Computed values

Q: What does HSE06 on r2SCAN geometries give for an O atom (of a hydroxyl; neighbours Ga at 2.02 Å (which has 6 O), Zn at 2.11 Å (3 O), Zn at 2.12 Å (4 O); H at 0.983 Å; 0.98 Å from the defect) at interstitial H (charge -1; as a hydroxyl; nearest metals Zn at 2.2 Å, Zn at 2.3 Å, Ga at 2.4 Å, Ga at 2.5 Å and Zn at 2.6 Å) in amorphous GaZnO_x (Ga/Zn = 1/1) (remark: such values missed their lab check; a learned potential made the glass; metals trap two of the electrons; includes a lasting rearrangement of the glass; the sign means little, as η is near 1)?
A: The ¹⁷O quadrupolar coupling constant C_Q is 5.14 MHz and the electric field gradient asymmetry parameter is 0.84.

Task: estimate the r2SCAN result for rhodium aluminide (Pm-3m) (fully relaxed (110)[001] shear deformation).
Answer: bond distance r_Rh–Al (bond with the largest elongation, shear strain 0%) 2.578 angstrom, bond distance r_Rh–Al (bond with the largest elongation, shear strain 1.4%) 2.595 angstrom, bond distance r_Rh–Al (bond with the largest elongation, shear strain 3.5%) 2.624 angstrom, bond distance r_Rh–Al (bond with the largest elongation, shear strain 7%) 2.676 angstrom, bond distance r_Rh–Al (bond with the largest elongation, shear strain 10.5%) 2.734 angstrom and bond distance r_Rh–Al (bond with the largest elongation, shear strain 14%) 2.796 angstrom

Q: What does HSE06 give for Mg on Ga's site next to interstitial F in wurtzite GaN (P63mc) (charge -1, spin 1/2, about Cs symmetry, nucleus: Ga with 4 N at 1.95 to 1.96 Å, 1.95 Å from the atom with the most spin, mean of 2 alike) (remark: the isotropic part lacks core polarization)?
A: The A_iso(⁶⁹Ga) is -75.7 MHz and the Ga-69 dipolar hyperfine constant A_dip (A∥ = A_iso + 2A_dip) is -1.89 MHz.

Q: What does PBEsol on HSE06 geometries give for a Cl_i center in silicon (charge 0, spin 1/2, about C2 symmetry, nucleus: Si with 4 Si at 2.35 to 2.36 Å, 3.25 Å from the atom with the most spin, mean of 2 alike) (remark: the cell is far too small for this state; sensitive to the k-mesh)?
A: The Voronoi atomic spin population ρ is 0.010 electrons.

Q: What does HSE06 give for an added N atom (bonded to 1 Si at 1.78 Å, 1 Zn at 2.04 Å and 2 In at 2.07 to 2.13 Å; 1.3 Å into the amorphous InGaZnO4 from the interface) at an O vacancy with 2 N in place of 2 O beside it (charge 0; 1.0 Å into the amorphous InGaZnO4 from the interface) in a stack of amorphous InGaZnO4 with an amorphous SiO2 overlayer (remark: one small model of the interface; includes a wider rearrangement of the stack)?
A: The N IAO charge (ground state) is -1.17 e.

Task: estimate the harmonic transition-state theory on optB88-vdW//rev-vdW-DF2 result for CH3CH2I* dissociation to CH3CHI* + H* on C6H6/Mo(110) with 1.7 C6H6 species/nm² (lateral cell area: 1.75 nm²) (remark: the same calculation in rev-vdW-DF2 missed its lab check on clean surfaces' barriers; any barrier to entering the layer is left out; only an estimate, as no saddle converged; may be too fast, as any rise to the separated fragments isn't counted; a reactant or product has no intact minimum; further bonds break past the saddle).
Answer: decadic logarithm of the reactive sticking coefficient at 300 °C in the absence of blocking by the layer 0.0

Q: What does r2SCAN-D4//ωB97X-D3(BJ) give for the gas-phase dissociative electron attachment e⁻ + CoCp(thf) → Co(thf)⁻ (as loosely held pieces) + Cp (thf: tetrahydrofuran) (remark: not checked against measurements)?
A: The thermochemical threshold at 0 K is 2.88 eV.

Q: What does HSE06 on r2SCAN geometries give for the recoil ejection of HfF from the surface of fluorinated monoclinic HfO2(001) with 7.6 bridging F per nm², then modified by replacing O with 2 F at 5.7 per nm² (HfF kicked as a whole normal to and out of the surface, 2 Hf-O and 5 Hf-F bonds to the surface, Hf lying 1.61 Å below the top atom, 1.06 nm² lateral cell, 0 K) (remark: not checked against measurements)?
A: The ΔE for removal of neutral HfF to infinity (all atoms frozen) is 21.70 eV.

Q: What does r2SCAN on HSE06 geometries give for a Rh_i center in β-silicon nitride (charge -2, spin 1/2, about C3h symmetry, nucleus: N with 3 Si at 1.71 to 1.77 Å, 2.96 Å from the atom with the most spin, mean of 6 alike) (remark: this charge is never the stable one)?
A: The CQ(¹⁴N) is -2.17 MHz and the Voronoi atomic spin population ρ is 0.040 electrons.

Q: What does r2SCAN give for an O atom (bonded to 3 Ga at 1.86 to 1.95 Å) (the higher in coupling of 2 such) in amorphous Ga2O3 (a-Ga2O3) (pristine structure from quench run 6) (remark: such values missed their lab check; a learned potential made the glass)?
A: The ¹⁷O quadrupolar coupling constant C_Q is 6.11 MHz and the electric field gradient asymmetry parameter is 0.54.

Q: What does r2SCAN give for an O atom (bonded to 1 In and 3 Zn; 3.84 Å from the defect) at two interstitial H from a split H2 (charge 0; as one H on metal and a hydroxyl; the metals nearest to either H are Zn at 1.6 Å, Zn at 2.3 Å, Zn at 2.4 Å, Zn at 2.4 Å and Zn at 2.6 Å) in amorphous InZnO_x (In/Zn = 1/3) (remark: not checked against measurements; a learned potential made the glass; with the core hole its sign may differ)?
A: The initial-state ΔBE(O 1s) vs. the O mean in the defect-free film is -0.28 eV and the initial-state oxygen 1s core-electron binding energy minus that of the same atom without the defect is 0.15 eV.

Task: estimate the HSE06 on r2SCAN+rVV10 geometries result for vacancy-compensated Be-doped Pca2₁ Hf0.5Zr0.5O2, Be on 3.12% of cation sites and vacancies on 1.56% of O sites (biaxially strained (+2%) (111) film, single Zr16Hf15BeO63 SQS, coherent polarization reversal by exchange of the polar and nonpolar spacer layers) (remark: not checked against measurements; may be too low, as this method's own top may lie elsewhere; another path to the same state is lower).
Answer: ferroelectric switching energy barrier 38.8 meV per formula unit

Q: What does HISS give for a Ge dangling bond backed by two Si and one Ge near the interface of SiO2 on relaxed Si0.5Ge0.5(001) (0.5 Å into the Si0.5Ge0.5 from interface 2, total charge +1, reaction: Ge-H + H on an anion → bare Ge + H2) (remark: one path at one site in one model; the same calculation in HSE06 missed its lab check)?
A: The Ea,fwd is 0.76 eV, the activation energy of the reverse reaction is 0.41 eV and the EFS − EIS is 0.36 eV.

Q: What does r2SCAN+rVV10 on rescaled r2SCAN geometries give for one argon atom captured by a single vacancy in platinum (Fm-3m) (Ar coordinated by 12 Pt) (remark: not checked against measurements; run without spin, though r2SCAN would give the crystal moments; the small cell strains the interstitial, raising its energy)?
A: The binding energy of interstitial argon to the vacancy excluding ZPE (positive for attraction) is 5.77 eV and the trapping energy of interstitial argon at the vacancy (positive if trapping is favourable, including r2SCAN zero-point energy) is 5.76 eV.

Task: estimate the harmonic transition-state theory on rev-vdW-DF2 result for CH3CH2OH* → CH3CH2O* + H* on Ru(0001) precovered with 1.3 dmbd nm⁻² (1.59 nm² cell, dmbd: 2,3-dimethylbutadiene) (remark: this method missed its lab check on clean surfaces' barriers).
Answer: 200 °C forward rate constant, log10(k/s⁻¹) 7.8, 300 °C forward rate constant, log10(k/s⁻¹) 8.7, 400 °C forward rate constant, log10(k/s⁻¹) 9.3 and 300 °C reverse rate constant per site at unit coverages, log10(k/s⁻¹) 2.2

Task: estimate the optB88-vdW//rev-vdW-DF2 result for Cu(Me-amd) adsorbed on Al-terminated θ-CuAl2(001) precovered with 21.9 Cu per nm² (1.46 nm² cell, Me-amd: N,N'-dimethylacetamidinate) (remark: the same calculation in rev-vdW-DF2 missed its lab check on clean surfaces; the surface itself rearranges; the layer rearranges into a lower form than its reference; an adsorbed state may be short-lived; the layer has a lower arrangement that the search missed; the layer is metastable).
Answer: adsorption energy ΔE_ads (exothermic negative) -4.53 eV

Q: What does HSE06 on r2SCAN geometries give for an O atom (bonded to 3 In at 2.07 to 2.17 Å) in amorphous InGaZnO_x (In/Ga/Zn molar ratio 2/1/1) (pristine structure from quench run 8) (remark: such values missed their lab check; a learned potential made the glass)?
A: The ¹⁷O quadrupolar coupling constant C_Q is 5.64 MHz.

Task: estimate the result of a collision-limit estimate on PBE0-D3(BJ) with Lindemann falloff for the gas-phase reaction CH3CH2NCH2 → C2H5 + CH2N (remark: not checked against measurements).
Answer: log10 of an upper bound on the rate constant in s⁻¹ at 300 °C, in 100 Pa of N2 -8.0

Task: estimate the HSE06 result for the S_C-S_C complex in carbon (Fd-3m) (charge -1, spin 1/2, about Cs symmetry, nucleus: S with 5 C at 1.79 to 1.92 Å and 1 S at 2.35 Å, part of the defect, 2.35 Å from the atom with the most spin) (remark: the isotropic part lacks core polarization).
Answer: isotropic component of the sulfur-33 hyperfine interaction 99.9 MHz and ³³S anisotropic hf interaction constant b (A_parallel = a_iso + 2b) 3.29 MHz

Q: What does TASK on r2SCAN geometries give for InAlP2, P-4m2 phase, with 3.12% of P replaced by Te (6.8 × 10^20 cm^-3) (ordered alloy, neutral dopants in a periodic supercell, undoped r2SCAN lattice parameters, without SOC) (remark: not checked against measurements)?
A: The Fermi-surface band velocity as a fraction of the undoped band's, corrected for folding by the dopant superlattice is 1.04, the Bloch character of the unfolded band at the Fermi energy is 94 %, the Te band character at EF is 2.3 % and the wavefunction weight of the undoped band on the replaced atom at kF is 1.3 %.

Q: What does ωB97M-V/SMD//B3LYP-D4 give for hydrolytic B-O cleavage of B(OH)2-OSi(OH)3 (a cluster representing borosilicate glass) by aqueous acid (H3O⁺) (4 additional explicit water molecules, 1 M etchant, associative mechanism) (remark: this method missed its lab check; probably too high, as the hydronium must stay beside the bond)?
A: The Gibbs energy of activation at 25 °C taken as the largest increase from the reactants or any preceding minimum is 63.4 kJ mol⁻¹, the log10 of the pseudo-first-order Eyring rate constant per bond in s⁻¹ at 25 °C and 1 mol/L etchant is 1.7 and the log10 of the bimolecular Eyring rate constant per bond (L mol⁻¹ s⁻¹, 25 °C, dilute limit) is 1.7.

Task: estimate the r2SCAN+rVV10//rev-vdW-DF2 result for atomic Cl adsorbed on Ni-terminated δ-Ni2Si(100) (axes b < a < c) precovered with 3.8 SiCl per nm² (lateral cell area: 1.05 nm²) (remark: the same calculation in rev-vdW-DF2 missed its lab check on clean surfaces).
Answer: adsorption energy ΔE_ads (exothermic negative) -3.52 eV and shift in adsorption energy vs. the clean surface (positive if weaker) 0.16 eV

Q: What does RPBE give for a single Pd adatom at a B step (with a triangular microfacet) of Ag(111) (remark: the same calculation in r2SCAN+rVV10 missed its lab check on barriers)?
A: The Ea for hopping on the upper terrace is 0.041 eV, the migration barrier along the step bottom, by hopping is 0.336 eV, the Ea for step descent by hopping (initial state at the upper step edge) is 0.559 eV, the Ehrlich-Schwoebel (ES) barrier, hopping mechanism, as descent saddle minus terrace saddle is 0.480 eV, the Ea for step descent by exchange (initial state at the upper step edge) is 0.060 eV and the Ehrlich–Schwöbel barrier via atomic exchange (saddle-point energy at the step minus that on the terrace) is -0.018 eV.

Task: estimate the r2SCAN result for a Ga atom (bonded to 5 O; 3.35 Å from the defect) at an O vacancy holding two H (charge 0; as two H on metals; the missing O was bonded to 2 In, 1 Ga and 1 Zn; nearest metals Zn at 1.7 Å, Ga at 2.0 Å, In at 2.8 Å, In at 2.8 Å and In at 3.2 Å) in amorphous In-Ga-Zn oxide (In:Ga:Zn = 3:2:1) (remark: such values missed their lab check; a learned potential made the glass; includes a lasting rearrangement of the glass).
Answer: gallium-71 quadrupolar coupling C_Q 15.7 MHz and electric field gradient asymmetry parameter 0.88

Q: What does transition-state theory with Eckart tunneling on PW6B95-D3(BJ)//ωB97X-D3(BJ) give for the gas-phase ligand exchange PtH(CH3)(1,5-cyclooctadiene) + BH3 → PtH2(1,5-cyclooctadiene) + BH2CH3 (cod: 1,5-cyclooctadiene) (remark: not checked against measurements; overstated, as the saddle lies below the reactants)?
A: The log10 rate constant (cm3 molecule-1 s-1, 100 °C, high-P limit) is -11.4, the log10 rate constant (cm3 molecule-1 s-1, 200 °C, high-P limit) is -11.9, the log10 rate constant (cm3 molecule-1 s-1, 300 °C, high-P limit) is -12.2 and the log10 rate constant (cm3 molecule-1 s-1, 400 °C, high-P limit) is -12.4.

Task: estimate the optB88-vdW on rev-vdW-DF2 geometries result for an ordered monolayer of the carboxylic acid C12H24O3 (R-COOH → RCOO* + ½ H2, R = 11-hydroxyundecyl) on clean Au(111) single-crystal surface (2-molecule cell, 5.49 molecules/nm²) (remark: not checked against measurements; noisy by about 0.05 eV; without the herringbone reconstruction).
Answer: WF of the uncoated surface 5.49 eV

Q: What does r2SCAN give for F occupying the oxygen site in amorphous 1:3:2 In-Ga-Zn oxide (at an O site with original Ga–O bond lengths of 1.85, 1.87 and 1.89 Å) (remark: a learned potential made the glass; not checked against measurements; one site in one model)?
A: The reaction energy for filling the oxygen vacancy with ½F2 (charge state +2 → +1, Fermi level at the CBM, negative if favorable) is -3.31 eV.

Q: What does r2SCAN on HSE06 geometries give for an Ag_Si center in zinc-blende Si0.5Ge0.5 (F-43m) (an ordered alloy, charge -2, spin 1/2, about C1 symmetry, nucleus: Ge with 4 Si at 2.40 to 2.41 Å, 3.89 Å from the atom with the most spin) (remark: the isotropic part lacks core polarization)?
A: The ⁷³Ge Fermi contact hyperfine interaction is -14.1 MHz and the ⁷³Ge anisotropic hf coupling A_aniso (A∥ = A_iso + 2A_aniso) is -1.82 MHz.

Task: estimate the PBEsol on HSE06 geometries result for the Zr_La-F_O complex in hexagonal lanthanum oxide (charge +1, spin 1/2, on the O site with 6 La at a mean 2.73 Å, about C1 symmetry, nucleus: Zr with 5 O at 2.06 to 2.16 Å, part of the defect and with the most spin) (remark: hardly checked against measurements for such a metal; the orbital term is left out, and may be large; the isotropic part lacks core polarization).
Answer: b(⁹¹Zr) (axial hf coupling, A∥ = a + 2b) -6.76 MHz

Task: estimate the r2SCAN result for an O atom (bonded to 1 Ga and 3 Zn; 3.04 Å from the defect) at an O vacancy holding two H (charge 0; as two H on metals; the missing O was bonded to 4 Zn; nearest metals Zn at 1.8 Å, Zn at 2.1 Å, Zn at 2.4 Å, Zn at 2.8 Å and Ga at 3.4 Å) in amorphous InGaZnO_x (In/Ga/Zn molar ratio 1/3/6) (remark: such values missed their lab check; a learned potential made the glass).
Answer: ¹⁷O quadrupolar coupling constant C_Q 4.07 MHz and electric field gradient asymmetry parameter 0.38

Q: What does r2SCAN give for cubic BN (F-43m) doped with Se on 3.12% of the N sites (2.7×10²¹ cm⁻³) (periodic dopants in charge state q = 0, undoped lattice parameters from r2SCAN, w/o SOC) (remark: not checked against measurements)?
A: The doping-induced shift of the lowest level of the split conduction band edge is -0.497 eV, the spectral weight (split conduction band edge, lowest level) is 32 %, the dopant-induced shift of the second-lowest CBM sublevel is -0.091 eV and the Bloch spectral weight of the next-to-lowest level of the split CB edge is 66 %.

Q: What does PBE0-D3(BJ) on r2SCAN+rVV10 geometries give for the reaction Si-O + HCl → Si-Cl + H-O of one molecule with one Si-O bond in amorphous Si44O66 cell representing SiOₓ at x = 1.5 (one bond picked for low TS energy, r = 1.66 Å, attacked Si coordination: 3 O + 1 Si, leaving O coordination: 2 Si, angle at leaving atom: 121°) (remark: the glass is a bond-switching model)?
A: The calculated supercell bandgap at the Γ point prior to insertion of the molecule is 4.65 eV, the calculated band gap Eg of the simulation cell (Γ point, pre-reactive complex) is 4.67 eV and the calculated cell bandgap at the Γ point after the reaction is 4.55 eV.